Computed values

Calculations on gaseous MnCl(CO)2 (name: dicarbonylchloromanganese) with ωB97M-V//ωB97X-D3(BJ) yield a Mn 3d share of the orbital emptied by vertical ionization of 46 %, a C 2p share of the orbital emptied by vertical ionization of 29 %, a O 2p share of the orbital emptied by vertical ionization of 17 % and a root-mean-square radius of the orbital emptied by vertical ionization of 1.8 Å.

With ωB97M-V//ωB97X-D3(BJ), we obtain for gaseous MnCp2 (name: bis(cyclopentadienyl)manganese) (remark: a ground state's spin is unsure) a Mn 3d share of the orbital emptied by vertical ionization of 91 % and a root-mean-square radius of the orbital emptied by vertical ionization of 1.1 Å.

Calculations on gaseous Mn(CO)3 (name: tricarbonylmanganese) with ωB97M-V//ωB97X-D3(BJ) yield a Mn 3d share of the orbital emptied by vertical ionization of 73 %, a C 2p share of the orbital emptied by vertical ionization of 14 %, a O 2p share of the orbital emptied by vertical ionization of 12 % and a root-mean-square radius of the orbital emptied by vertical ionization of 1.5 Å.

Calculations on gaseous MnI(CO)3 (name: tricarbonyliodomanganese) with ωB97M-V//ωB97X-D3(BJ) (remark: a ground state's spin is unsure) yield a Mn 3d share of the orbital emptied by vertical ionization of 78 %, a O 2p share of the orbital emptied by vertical ionization of 10 %, a C 2p share of the orbital emptied by vertical ionization of 7 %, a I 5p share of the orbital emptied by vertical ionization of 4 % and a root-mean-square radius of the orbital emptied by vertical ionization of 1.4 Å.

Calculations on gaseous Mn(CO)5 (name: pentacarbonylmanganese) with ωB97M-V//ωB97X-D3(BJ) yield a Mn 3d share of the orbital emptied by vertical ionization of 44 %, a C 2p share of the orbital emptied by vertical ionization of 29 %, a O 2p share of the orbital emptied by vertical ionization of 15 %, a C 2s share of the orbital emptied by vertical ionization of 4 %, a share of the orbital emptied by vertical ionization that lies outside the free atoms' occupied shells of 5 % and a root-mean-square radius of the orbital emptied by vertical ionization of 1.7 Å.